[r2SCAN+rVV10] indium adatom on iridium (100): nearest-neighbour distance to Ir at the saddle point for the most facile hop = 2.70 Å, transition-state height above the clean surface's topmost atom, for the lowest-barrier hop = 2.33 Å, Bader charge at the saddle point of the lowest-barrier hop = 0.57 e, size of the adatom's Hirshfeld spin moment at the activated state of the easiest hop = 0.00 μB